Relaxed structures from a DFT study of Re on Al's site in Al7BN8 (Cm)

They can include metastable forms and reference structures, such as a clean host or a free molecule. Learned potentials proposed many of the starting structures, and made any amorphous part.

A periodic cell (Al41B6N48Re, atomic moments summing to 1.6 μB), relaxed in r2SCAN with forces of up to 0.11 eV/Å left:
96
Lattice="9.7657 0 0.0055 4.8829 -9.1373 0.0027 -0.0177 0 -10.5579" pbc="T T T"
Al 5 -6.057 -10.551
Al 9.749 -6.083 -10.55
N 12.891 -6.094 -10.525
N 8.007 -3.056 -10.531
Al 9.886 -3.057 -10.519
Al 4.86 -3.046 -10.545
N 3.124 -0.005 -10.523
Al 4.998 -0.011 -10.534
Al 9.716 -0.045 -10.541
N 5.523 -7.645 -9.727
Al 12.219 -7.591 -9.675
Al 7.43 -7.638 -9.632
N 10.352 -7.59 -9.637
Al 2.478 -4.598 -9.627
N 10.365 -4.601 -9.618
N 5.478 -4.542 -9.62
Al 7.362 -4.541 -9.63
N 5.48 -1.553 -9.632
Al 7.355 -1.577 -9.638
Al 2.491 -1.493 -9.621
N 10.382 -1.518 -9.624
Re 4.783 -7.838 -7.926
Al 9.759 -1.481 -7.858
N 7.945 -7.745 -7.781
Al 9.876 -7.611 -7.833
N 12.643 -7.327 -7.766
N 3.011 -4.645 -7.781
Al 4.93 -4.594 -7.837
N 7.894 -4.471 -7.79
Al 9.806 -4.528 -7.842
N 7.856 -1.754 -7.787
Al 4.98 -1.514 -7.841
N 3.068 -1.377 -7.777
N 10.47 -9.134 -6.988
N 5.521 -6.099 -6.952
Al 7.366 -6.112 -6.965
N 10.554 -6.04 -6.986
B 12.173 -6 -6.973
N 5.681 -3.067 -6.999
B 7.307 -3.072 -7.003
Al 2.476 -3.004 -6.969
N 10.397 -3.009 -6.993
B 2.538 -0.004 -6.956
Al 7.455 -0.025 -7.032
N 0.938 -0.074 -6.919
N 7.911 -9.134 -5.368
N 12.732 -6.064 -5.373
N 7.856 -3.056 -5.384
Al 9.802 -9.135 -5.267
N 12.917 -9.129 -5.263
Al 9.755 -3.04 -5.273
Al 4.868 -6.091 -5.248
N 8.009 -6.096 -5.238
Al 9.881 -6.078 -5.235
N 3.126 -3.035 -5.243
Al 5.003 -3.049 -5.246
Al 0.137 -0.011 -5.198
Al 12.261 -7.635 -4.367
Al 7.37 -4.603 -4.356
Al 7.383 -1.496 -4.372
N 5.501 -7.591 -4.33
Al 7.387 -7.584 -4.346
N 10.386 -7.63 -4.347
N 5.489 -4.59 -4.338
Al 2.485 -4.521 -4.35
N 10.372 -4.532 -4.34
N 10.39 -1.558 -4.328
Al 2.508 -1.549 -4.347
N 5.506 -1.501 -4.349
Al 4.954 -7.634 -2.556
Al 9.842 -7.604 -2.57
Al 4.955 -4.552 -2.57
Al 9.837 -4.579 -2.566
Al 4.959 -1.537 -2.573
Al 9.84 -1.524 -2.56
N 12.803 -7.74 -2.516
N 7.925 -7.492 -2.501
N 7.921 -4.704 -2.51
N 3.039 -4.437 -2.506
N 3.044 -1.649 -2.504
N 7.922 -1.405 -2.523
N 5.707 -6.089 -1.732
B 7.344 -6.092 -1.717
N 10.429 -6.091 -1.705
Al 12.268 -6.089 -1.7
Al 7.384 -3.052 -1.698
N 10.591 -3.052 -1.717
B 2.457 -3.049 -1.704
N 5.544 -3.046 -1.7
N 0.653 -0.013 -1.703
Al 2.495 -0.005 -1.688
N 5.701 -0.002 -1.736
B 7.329 -0.01 -1.723
N 7.871 -6.089 -0.112
N 2.984 -3.05 -0.106
N 7.84 -0.015 -0.14

A periodic cell (Al41B6N48Re, charge -2, atomic moments summing to 1.7 μB), relaxed in r2SCAN with forces of up to 0.24 eV/Å left:
96
Lattice="9.7657 0 0.0055 4.8829 -9.1373 0.0027 -0.0177 0 -10.5579" pbc="T T T"
Al 14.586 -9.126 -10.479
Al 5.033 -6.11 -10.52
Al 9.788 -6.103 -10.545
N 12.912 -6.12 -10.52
N 8.017 -3.063 -10.541
Al 9.894 -3.054 -10.524
Al 4.876 -3.05 -10.549
N 3.172 -0.023 -10.534
Al 5.043 -0.015 -10.549
N 5.647 -7.648 -9.726
Al 7.467 -7.658 -9.614
Al 12.316 -7.686 -9.634
N 10.409 -7.607 -9.649
Al 2.493 -4.621 -9.621
Al 7.37 -4.552 -9.639
N 10.377 -4.602 -9.622
N 5.485 -4.546 -9.635
N 5.518 -1.559 -9.648
Al 2.495 -1.493 -9.629
Al 7.405 -1.548 -9.638
N 10.386 -1.522 -9.641
Re 4.527 -7.828 -7.97
Al 5.001 -1.521 -7.862
Al 9.752 -1.419 -7.871
N 8.021 -7.747 -7.777
Al 9.967 -7.582 -7.83
N 2.999 -4.597 -7.776
Al 4.922 -4.603 -7.846
N 7.889 -4.501 -7.804
Al 9.787 -4.495 -7.845
N 7.846 -1.843 -7.773
N 3.103 -1.389 -7.806
N 12.494 -7.186 -7.673
Al 7.472 -0.086 -7.066
B 7.421 -9.12 -7.001
N 5.519 -6.076 -6.975
Al 7.348 -6.148 -6.986
N 5.672 -3.077 -7.005
B 7.303 -3.112 -7.024
Al 2.47 -2.969 -6.981
N 10.39 -2.976 -7.002
N 0.994 -0.054 -6.987
N 5.606 -0.011 -7.001
N 10.505 -5.964 -6.948
B 12.124 -5.928 -6.921
N 7.927 -9.13 -5.365
N 7.856 -3.081 -5.382
Al 5.029 -9.115 -5.299
Al 9.81 -9.133 -5.287
Al 4.864 -6.093 -5.286
N 12.72 -6.022 -5.336
Al 4.993 -3.055 -5.26
Al 9.753 -3.022 -5.281
N 8.022 -0.008 -5.268
N 7.988 -6.097 -5.236
Al 9.851 -6.056 -5.224
N 3.114 -3.023 -5.242
Al 7.38 -7.592 -4.357
N 10.386 -7.619 -4.365
Al 12.267 -7.631 -4.395
Al 7.358 -4.608 -4.358
Al 2.498 -1.529 -4.36
N 5.504 -1.508 -4.365
Al 7.385 -1.511 -4.397
N 10.385 -1.526 -4.351
N 5.499 -7.589 -4.347
N 5.479 -4.59 -4.338
Al 2.481 -4.503 -4.33
N 10.364 -4.512 -4.329
N 12.809 -7.739 -2.555
Al 4.96 -7.642 -2.57
Al 9.846 -7.608 -2.586
Al 4.958 -4.564 -2.565
Al 9.837 -4.577 -2.56
Al 4.952 -1.542 -2.592
Al 9.841 -1.508 -2.574
N 7.925 -1.434 -2.568
N 7.93 -7.497 -2.509
N 7.924 -4.707 -2.512
N 3.042 -4.438 -2.495
N 3.039 -1.651 -2.513
N 5.696 -0.01 -1.777
B 7.339 -0.036 -1.764
N 5.719 -6.094 -1.733
B 7.358 -6.1 -1.707
N 10.444 -6.096 -1.716
Al 12.287 -6.114 -1.691
B 2.464 -3.055 -1.701
Al 7.391 -3.05 -1.706
N 5.548 -3.046 -1.713
N 10.594 -3.049 -1.724
N 0.653 -0.011 -1.693
Al 2.495 -0.004 -1.676
N 7.829 -0.051 -0.276
N 7.913 -6.091 -0.125
N 2.994 -3.058 -0.112

A periodic cell (Al41B6N48Re, charge -4), relaxed in r2SCAN with forces of up to 0.55 eV/Å left:
96
Lattice="9.7657 0 0.0055 4.8829 -9.1373 0.0027 -0.0177 0 -10.5579" pbc="T T T"
Al 5.029 -6.145 -10.48
Al 9.792 -6.102 -10.539
N 12.903 -6.109 -10.527
Al 4.89 -3.052 -10.536
N 8.017 -3.047 -10.514
Al 9.896 -3.05 -10.519
N 3.2 -0.03 -10.529
Al 5.068 -0.019 -10.543
Al 14.582 -9.101 -10.364
N 5.698 -7.634 -9.694
N 10.417 -7.604 -9.667
N 10.439 -1.553 -9.656
Al 7.492 -7.666 -9.586
Al 12.333 -7.703 -9.609
Al 2.494 -4.624 -9.614
N 5.483 -4.55 -9.629
N 10.375 -4.601 -9.615
Al 7.366 -4.548 -9.626
N 5.547 -1.563 -9.648
Al 2.522 -1.501 -9.624
Al 7.448 -1.487 -9.585
Re 4.38 -7.916 -7.955
Al 5.041 -1.538 -7.857
Al 9.759 -1.308 -7.898
N 8.104 -7.747 -7.77
Al 10.124 -7.558 -7.807
N 2.992 -4.576 -7.77
Al 4.913 -4.645 -7.838
N 7.875 -4.527 -7.794
Al 9.765 -4.452 -7.838
N 3.162 -1.412 -7.823
N 7.829 -1.895 -7.739
N 12.346 -7.154 -7.637
B 7.465 -9.116 -7.026
Al 7.332 -6.194 -6.996
N 5.503 -6.133 -7.005
N 5.662 -3.115 -6.997
B 7.294 -3.14 -7.025
Al 2.455 -2.942 -6.987
N 10.375 -2.932 -7.01
N 1.109 -0.059 -6.988
Al 7.494 -0.113 -7.035
N 5.617 -0.039 -6.978
N 10.464 -5.887 -6.909
B 12.082 -5.892 -6.906
Al 4.96 -9.046 -5.437
N 7.845 -3.107 -5.356
N 7.97 -9.131 -5.319
Al 4.84 -6.134 -5.325
N 12.7 -6.006 -5.317
Al 4.97 -3.075 -5.259
Al 9.742 -2.991 -5.287
Al 4.949 -0.005 -5.274
N 7.959 -6.111 -5.226
Al 9.818 -6.041 -5.205
N 3.091 -3.013 -5.239
N 7.946 -0.041 -5.192
Al 7.358 -7.613 -4.352
N 10.375 -7.603 -4.356
Al 12.254 -7.631 -4.39
Al 7.33 -4.624 -4.351
Al 2.464 -1.506 -4.367
Al 7.365 -1.544 -4.364
N 10.352 -1.481 -4.372
N 5.48 -7.596 -4.342
N 5.452 -4.617 -4.34
Al 2.462 -4.491 -4.326
N 10.345 -4.493 -4.319
N 5.489 -1.542 -4.35
Al 4.954 -7.655 -2.559
N 12.804 -7.727 -2.555
Al 9.833 -7.608 -2.582
Al 4.952 -4.576 -2.561
Al 9.825 -4.567 -2.554
Al 4.933 -1.551 -2.587
Al 9.836 -1.485 -2.58
N 7.918 -7.497 -2.494
N 7.911 -4.704 -2.502
N 3.035 -4.433 -2.494
N 3.022 -1.65 -2.505
N 7.92 -1.45 -2.549
N 5.687 -0.016 -1.786
B 7.343 -0.041 -1.762
N 5.709 -6.094 -1.714
B 7.347 -6.101 -1.685
N 10.435 -6.091 -1.718
Al 12.282 -6.114 -1.688
B 2.461 -3.051 -1.697
N 5.543 -3.053 -1.708
Al 7.389 -3.045 -1.677
N 10.587 -3.045 -1.725
N 0.637 -0.011 -1.659
Al 2.473 -0.001 -1.648
N 7.827 -0.043 -0.305
N 7.924 -6.08 -0.122
N 3.011 -3.067 -0.117

A periodic cell (Al41B6N48Re, charge -3, atomic moments summing to 0.9 μB), relaxed in r2SCAN with forces of up to 0.30 eV/Å left:
96
Lattice="9.7657 0 0.0055 4.8829 -9.1373 0.0027 -0.0177 0 -10.5579" pbc="T T T"
Al 5.063 -0.018 -10.55
Al 5.031 -6.138 -10.491
Al 9.791 -6.104 -10.549
N 12.906 -6.109 -10.535
Al 4.886 -3.054 -10.547
N 8.018 -3.056 -10.529
Al 9.898 -3.053 -10.527
N 3.195 -0.031 -10.537
Al 14.588 -9.114 -10.413
N 5.675 -7.652 -9.704
N 10.424 -7.605 -9.666
N 5.541 -1.564 -9.653
N 10.42 -1.541 -9.655
Al 7.479 -7.668 -9.607
Al 12.343 -7.683 -9.63
Al 2.495 -4.622 -9.625
N 5.487 -4.551 -9.635
Al 7.37 -4.553 -9.636
N 10.378 -4.603 -9.624
Al 2.515 -1.499 -9.633
Al 7.432 -1.521 -9.618
Re 4.446 -7.821 -7.949
Al 5.028 -1.526 -7.863
Al 9.758 -1.334 -7.9
N 8.065 -7.747 -7.78
Al 10.041 -7.577 -7.829
N 2.996 -4.592 -7.777
Al 4.921 -4.629 -7.849
N 7.886 -4.511 -7.802
Al 9.781 -4.465 -7.847
N 7.846 -1.854 -7.757
N 3.141 -1.402 -7.822
N 12.413 -7.188 -7.669
B 7.434 -9.124 -7.019
Al 7.344 -6.169 -6.993
N 5.515 -6.114 -6.998
N 5.67 -3.097 -7.008
B 7.302 -3.119 -7.028
Al 2.46 -2.955 -6.991
N 10.38 -2.942 -7.018
N 1.051 -0.056 -6.993
Al 7.501 -0.084 -7.042
N 5.623 -0.024 -6.991
N 10.48 -5.928 -6.933
B 12.094 -5.923 -6.918
Al 4.997 -9.074 -5.379
N 7.851 -3.092 -5.375
N 7.952 -9.13 -5.347
Al 4.856 -6.117 -5.309
N 12.71 -6.019 -5.331
Al 4.981 -3.067 -5.265
Al 9.75 -2.998 -5.294
Al 4.94 -0.003 -5.286
N 7.974 -6.105 -5.235
Al 9.835 -6.049 -5.215
N 3.103 -3.015 -5.249
N 7.984 -0.028 -5.224
Al 7.37 -7.605 -4.357
N 10.382 -7.612 -4.363
Al 12.262 -7.635 -4.39
Al 7.344 -4.615 -4.359
Al 2.479 -1.515 -4.368
N 5.497 -1.528 -4.361
Al 7.375 -1.529 -4.378
N 10.367 -1.496 -4.366
N 5.491 -7.592 -4.345
N 5.465 -4.607 -4.346
Al 2.471 -4.494 -4.337
N 10.354 -4.498 -4.333
Al 4.961 -7.65 -2.562
N 12.811 -7.731 -2.555
Al 9.84 -7.609 -2.587
Al 4.958 -4.573 -2.567
Al 9.833 -4.571 -2.564
Al 4.944 -1.55 -2.593
Al 9.842 -1.494 -2.58
N 7.926 -1.445 -2.558
N 7.924 -7.499 -2.503
N 7.919 -4.706 -2.511
N 3.041 -4.433 -2.503
N 3.032 -1.651 -2.514
N 5.695 -0.016 -1.786
B 7.343 -0.04 -1.766
N 5.714 -6.095 -1.72
B 7.35 -6.102 -1.698
N 10.441 -6.093 -1.725
Al 12.286 -6.109 -1.698
B 2.464 -3.054 -1.706
N 5.548 -3.053 -1.715
Al 7.393 -3.051 -1.694
N 10.593 -3.047 -1.73
N 0.644 -0.013 -1.67
Al 2.483 -0.005 -1.663
N 7.832 -0.046 -0.291
N 7.919 -6.088 -0.126
N 3.006 -3.064 -0.12

A periodic cell (Al41B6N48Re, charge -3, atomic moments summing to 2.4 μB), relaxed in r2SCAN with forces of up to 0.19 eV/Å left:
96
Lattice="9.7657 0 0.0055 4.8829 -9.1373 0.0027 -0.0177 0 -10.5579" pbc="T T T"
Al 14.582 -9.106 -10.452
Al 5.019 -6.118 -10.502
Al 9.794 -6.1 -10.549
N 12.901 -6.104 -10.532
N 8.015 -3.054 -10.537
Al 4.877 -3.049 -10.548
Al 9.893 -3.044 -10.523
N 3.182 -0.027 -10.537
Al 5.055 -0.012 -10.547
N 5.675 -7.635 -9.764
N 10.416 -7.602 -9.667
N 5.53 -1.56 -9.653
Al 7.481 -7.653 -9.618
Al 12.353 -7.649 -9.58
Al 2.492 -4.62 -9.622
N 10.376 -4.595 -9.625
N 5.49 -4.543 -9.641
Al 7.371 -4.549 -9.641
Al 2.502 -1.491 -9.627
Al 7.416 -1.533 -9.626
N 10.396 -1.52 -9.639
Re 4.591 -7.863 -7.929
Al 4.919 -4.637 -7.857
Al 5.025 -1.526 -7.86
Al 9.74 -1.387 -7.868
N 8.057 -7.748 -7.782
Al 10.035 -7.588 -7.832
N 3 -4.597 -7.784
N 7.891 -4.503 -7.808
Al 9.784 -4.479 -7.849
N 7.835 -1.839 -7.764
N 3.13 -1.402 -7.816
N 12.41 -7.219 -7.69
Al 7.515 -0.017 -7.052
B 7.452 -9.131 -7.003
Al 7.362 -6.158 -6.99
N 5.543 -6.089 -6.985
N 5.665 -3.097 -7.012
B 7.292 -3.11 -7.036
Al 2.466 -2.969 -6.988
N 10.383 -2.961 -7.008
N 1.061 -0.081 -6.977
N 5.623 -0.029 -6.991
B 12.095 -5.968 -6.948
N 10.479 -5.946 -6.942
Al 4.984 -9.085 -5.352
N 7.848 -3.089 -5.376
N 7.956 -9.131 -5.346
Al 4.853 -6.132 -5.314
N 12.713 -6.031 -5.333
Al 4.982 -3.072 -5.268
Al 9.746 -3.011 -5.286
Al 4.947 -0.005 -5.288
N 7.984 -6.104 -5.232
Al 9.845 -6.054 -5.216
N 3.103 -3.02 -5.247
N 7.976 -0.023 -5.222
Al 7.377 -7.603 -4.355
N 10.382 -7.616 -4.358
Al 12.261 -7.633 -4.385
Al 7.341 -4.617 -4.362
Al 2.481 -1.52 -4.368
N 5.492 -1.532 -4.36
Al 7.369 -1.526 -4.381
N 10.366 -1.506 -4.365
N 5.5 -7.599 -4.341
N 5.462 -4.612 -4.349
Al 2.476 -4.505 -4.34
N 10.359 -4.504 -4.331
Al 4.963 -7.642 -2.563
Al 9.839 -7.607 -2.584
Al 4.954 -4.569 -2.573
Al 9.832 -4.571 -2.563
Al 4.942 -1.547 -2.593
Al 9.834 -1.499 -2.583
N 7.919 -1.438 -2.554
N 12.81 -7.732 -2.545
N 7.925 -7.497 -2.503
N 7.919 -4.701 -2.516
N 3.037 -4.432 -2.501
N 3.03 -1.649 -2.514
N 5.691 -0.013 -1.78
B 7.337 -0.032 -1.751
N 5.714 -6.084 -1.73
B 7.349 -6.095 -1.702
N 10.439 -6.091 -1.725
Al 12.283 -6.109 -1.694
B 2.459 -3.05 -1.706
N 5.543 -3.05 -1.715
Al 7.387 -3.05 -1.7
N 10.588 -3.044 -1.727
N 0.643 -0.016 -1.685
Al 2.482 -0.002 -1.668
N 7.826 -0.037 -0.264
N 7.924 -6.076 -0.13
N 2.995 -3.056 -0.117

A periodic cell (Al41B6N48Re, charge -1, atomic moments summing to 0.8 μB), relaxed in r2SCAN with forces of up to 0.34 eV/Å left:
96
Lattice="9.7657 0 0.0055 4.8829 -9.1373 0.0027 -0.0177 0 -10.5579" pbc="T T T"
Al 5.016 -6.064 -10.553
Al 4.866 -3.046 -10.553
Al 9.783 -6.101 -10.546
N 12.909 -6.119 -10.513
N 8.014 -3.064 -10.546
Al 9.893 -3.058 -10.525
N 3.146 -0.008 -10.528
Al 5.026 -0.009 -10.545
Al 9.688 -0.018 -10.511
N 5.581 -7.632 -9.745
Al 7.374 -1.572 -9.651
Al 12.312 -7.664 -9.612
Al 7.456 -7.64 -9.627
N 10.399 -7.604 -9.64
Al 2.488 -4.616 -9.622
N 10.374 -4.603 -9.622
N 5.487 -4.539 -9.634
Al 7.371 -4.548 -9.639
N 5.492 -1.556 -9.644
Al 2.491 -1.492 -9.627
N 10.383 -1.52 -9.637
Re 4.712 -7.853 -7.995
Al 4.986 -1.513 -7.855
Al 9.74 -1.457 -7.872
N 7.977 -7.745 -7.779
Al 9.925 -7.596 -7.835
N 3.01 -4.614 -7.78
Al 4.926 -4.595 -7.847
N 7.894 -4.488 -7.802
Al 9.803 -4.518 -7.844
N 7.843 -1.803 -7.789
N 3.074 -1.372 -7.789
N 12.587 -7.248 -7.698
Al 7.474 -0.032 -7.082
B 7.416 -9.117 -6.974
N 5.515 -6.084 -6.974
Al 7.352 -6.125 -6.977
N 10.542 -6.008 -6.97
N 5.673 -3.068 -7.008
B 7.303 -3.087 -7.026
Al 2.471 -2.985 -6.976
N 10.391 -2.993 -7.001
N 0.935 -0.064 -6.951
N 5.6 -0.003 -7.004
B 12.175 -5.973 -6.939
N 7.914 -9.128 -5.372
N 7.857 -3.065 -5.39
Al 9.807 -9.132 -5.286
N 12.919 -9.128 -5.288
Al 4.872 -6.089 -5.272
N 12.735 -6.036 -5.346
Al 4.999 -3.051 -5.26
Al 9.754 -3.031 -5.28
N 8.001 -6.094 -5.241
Al 9.871 -6.067 -5.235
N 3.121 -3.028 -5.243
Al 0.143 0.001 -5.232
Al 7.386 -7.583 -4.353
N 10.388 -7.625 -4.362
Al 12.268 -7.63 -4.387
Al 7.368 -4.601 -4.362
Al 2.507 -1.539 -4.354
N 5.505 -1.501 -4.366
Al 7.385 -1.497 -4.402
N 5.504 -7.588 -4.339
N 5.49 -4.587 -4.343
Al 2.485 -4.511 -4.337
N 10.37 -4.522 -4.338
N 10.391 -1.544 -4.339
Al 4.957 -7.639 -2.564
Al 9.847 -7.607 -2.583
Al 4.958 -4.556 -2.575
Al 9.841 -4.58 -2.566
Al 4.956 -1.539 -2.59
Al 9.839 -1.517 -2.567
N 7.922 -1.422 -2.561
N 12.807 -7.741 -2.542
N 7.929 -7.494 -2.508
N 7.926 -4.708 -2.516
N 3.042 -4.44 -2.496
N 3.042 -1.649 -2.51
N 5.692 -0.008 -1.764
N 5.717 -6.088 -1.74
B 7.357 -6.096 -1.719
N 10.44 -6.096 -1.712
Al 12.281 -6.111 -1.689
B 2.462 -3.055 -1.703
Al 7.389 -3.052 -1.712
N 10.593 -3.052 -1.723
N 5.547 -3.045 -1.713
N 0.651 -0.013 -1.696
Al 2.493 -0.004 -1.683
B 7.33 -0.031 -1.747
N 7.822 -0.048 -0.235
N 7.899 -6.092 -0.122
N 2.988 -3.056 -0.109

A periodic cell (Al41B6N48Re, charge -1, atomic moments summing to 2.4 μB), relaxed in r2SCAN with forces of up to 0.20 eV/Å left:
96
Lattice="9.7657 0 0.0055 4.8829 -9.1373 0.0027 -0.0177 0 -10.5579" pbc="T T T"
Al 5.023 -6.104 -10.531
N 12.903 -6.096 -10.533
Al 4.869 -3.054 -10.549
N 8.013 -3.067 -10.539
Al 9.891 -3.055 -10.526
N 3.155 -0.024 -10.536
Al 5.019 -0.019 -10.542
Al 9.744 -0.025 -10.54
N 5.608 -7.672 -9.734
N 10.366 -7.596 -9.653
Al 12.236 -7.596 -9.673
Al 7.451 -7.662 -9.622
Al 2.484 -4.602 -9.629
N 5.479 -4.554 -9.629
Al 7.362 -4.553 -9.636
N 10.369 -4.601 -9.623
N 5.507 -1.561 -9.645
Al 7.381 -1.578 -9.641
Al 2.497 -1.496 -9.628
N 10.383 -1.52 -9.635
Re 4.605 -7.801 -7.955
Al 4.998 -1.521 -7.855
Al 9.774 -1.433 -7.858
N 8.002 -7.748 -7.783
Al 9.926 -7.597 -7.833
N 2.998 -4.62 -7.784
Al 4.921 -4.609 -7.844
N 7.885 -4.486 -7.798
Al 9.789 -4.505 -7.847
N 7.858 -1.79 -7.787
N 3.101 -1.391 -7.803
N 12.519 -7.245 -7.742
B 7.428 -9.128 -6.994
N 5.515 -6.105 -6.965
Al 7.357 -6.144 -6.98
N 10.512 -5.992 -6.968
B 12.121 -5.96 -6.963
N 5.68 -3.078 -7.006
B 7.306 -3.092 -7.021
Al 2.477 -2.983 -6.981
N 10.396 -2.988 -7.003
Al 7.469 -0.056 -7.028
N 1.001 -0.049 -6.981
N 5.602 -0.007 -6.996
N 7.928 -9.132 -5.367
N 12.72 -6.046 -5.365
N 7.858 -3.067 -5.384
Al 5.041 -9.122 -5.28
Al 9.81 -9.135 -5.277
Al 4.863 -6.096 -5.269
Al 5.002 -3.052 -5.256
Al 9.756 -3.028 -5.283
N 8.035 -0.001 -5.255
N 7.997 -6.097 -5.24
Al 9.863 -6.066 -5.23
N 3.125 -3.029 -5.249
Al 7.387 -7.59 -4.355
N 10.39 -7.623 -4.356
Al 12.267 -7.634 -4.379
Al 7.365 -4.606 -4.362
Al 2.507 -1.537 -4.362
N 5.513 -1.505 -4.357
Al 7.391 -1.503 -4.377
N 10.391 -1.536 -4.353
N 5.503 -7.589 -4.344
N 5.484 -4.593 -4.343
Al 2.484 -4.511 -4.349
N 10.369 -4.52 -4.338
Al 4.963 -7.637 -2.572
Al 9.85 -7.606 -2.578
Al 4.96 -4.56 -2.57
Al 9.839 -4.576 -2.569
Al 4.962 -1.54 -2.583
Al 9.848 -1.516 -2.581
N 12.812 -7.738 -2.528
N 7.933 -7.495 -2.507
N 7.924 -4.705 -2.515
N 3.044 -4.435 -2.509
N 3.047 -1.651 -2.516
N 7.93 -1.414 -2.531
N 5.714 -6.094 -1.734
B 7.351 -6.098 -1.713
N 10.438 -6.09 -1.713
Al 12.28 -6.093 -1.705
B 2.464 -3.051 -1.71
Al 7.391 -3.054 -1.704
N 5.549 -3.048 -1.708
N 10.595 -3.048 -1.726
N 0.664 -0.014 -1.716
Al 2.505 -0.006 -1.689
N 5.711 -0.006 -1.75
B 7.343 -0.017 -1.729
N 7.854 -0.022 -0.17
N 7.888 -6.093 -0.12
N 2.99 -3.054 -0.115
Al 9.777 -6.088 0.004

A periodic cell (Al41B6N48Re, charge +1, atomic moments summing to 1 μB), relaxed in r2SCAN with forces of up to 0.28 eV/Å left:
96
Lattice="9.7657 0 0.0055 4.8829 -9.1373 0.0027 -0.0177 0 -10.5579" pbc="T T T"
Al 4.862 -3.04 -10.551
N 12.889 -6.085 -10.534
Al 9.89 -3.051 -10.528
N 8.012 -3.041 -10.531
N 3.139 -0.013 -10.545
Al 5.016 -0.008 -10.542
N 5.519 -7.654 -9.778
Al 7.445 -7.638 -9.701
Al 12.232 -7.569 -9.657
N 10.348 -7.586 -9.629
Al 2.476 -4.595 -9.642
N 5.483 -4.55 -9.626
N 10.365 -4.594 -9.626
Al 7.369 -4.531 -9.645
N 5.481 -1.551 -9.629
Al 7.351 -1.563 -9.644
Al 2.493 -1.488 -9.634
N 10.368 -1.489 -9.618
Re 5.108 -7.714 -7.914
Al 9.826 -4.562 -7.851
Al 4.916 -4.539 -7.857
Al 9.786 -1.58 -7.854
N 7.835 -7.735 -7.811
Al 9.816 -7.614 -7.849
N 12.775 -7.41 -7.79
N 3.019 -4.674 -7.796
N 7.904 -4.438 -7.8
N 7.896 -1.653 -7.796
Al 4.976 -1.506 -7.847
N 3.059 -1.398 -7.78
N 10.431 -9.116 -6.994
Al 12.293 -9.105 -6.992
Al 7.384 -6.061 -6.965
N 10.575 -6.086 -7.011
B 12.216 -6.051 -6.994
N 10.417 -3.057 -6.985
Al 2.491 -3.041 -6.97
N 5.704 -3.045 -7.005
B 7.325 -3.041 -6.987
N 5.501 -6.039 -6.927
N 0.916 -0.122 -6.933
B 2.517 -0.088 -6.943
N 12.723 -6.081 -5.379
N 7.86 -3.046 -5.4
N 3.011 -0.014 -5.392
N 12.904 -9.133 -5.254
N 8.017 -6.093 -5.252
Al 9.757 -3.055 -5.269
Al 4.905 -0.001 -5.268
Al 4.833 -6.078 -5.213
Al 9.899 -6.09 -5.247
N 3.134 -3.05 -5.249
Al 5.008 -3.043 -5.249
Al 0.11 -0.025 -5.192
N 5.5 -7.593 -4.36
Al 7.388 -7.587 -4.365
Al 12.249 -7.643 -4.358
Al 7.381 -4.598 -4.36
Al 2.481 -4.529 -4.354
Al 2.508 -1.565 -4.353
N 5.502 -1.5 -4.352
Al 7.376 -1.496 -4.367
N 10.377 -7.638 -4.348
N 5.5 -4.585 -4.348
N 10.371 -4.543 -4.345
N 10.39 -1.568 -4.341
Al 4.958 -7.629 -2.578
Al 9.836 -7.604 -2.574
Al 9.835 -4.581 -2.571
Al 4.954 -4.542 -2.58
Al 4.96 -1.534 -2.574
Al 9.84 -1.532 -2.576
N 12.807 -7.743 -2.518
N 7.919 -7.489 -2.519
N 7.92 -4.698 -2.517
N 3.038 -4.439 -2.514
N 3.044 -1.657 -2.516
N 7.924 -1.397 -2.519
N 5.71 -6.085 -1.756
N 10.594 -9.135 -1.738
B 7.345 -6.084 -1.735
N 10.428 -6.092 -1.714
Al 12.265 -6.092 -1.706
B 2.458 -3.047 -1.714
N 5.546 -3.044 -1.704
Al 7.386 -3.047 -1.699
N 10.593 -3.049 -1.724
N 0.666 -0.013 -1.738
Al 2.508 -0.01 -1.71
B 7.331 -0.001 -1.728
N 7.876 -6.078 -0.128
N 2.983 -3.045 -0.108
Al 9.73 -0.061 -0.053
N 7.853 -0.002 -0.113
Al 9.776 -6.078 -0.003
Al 5.002 -6.043 -0.031
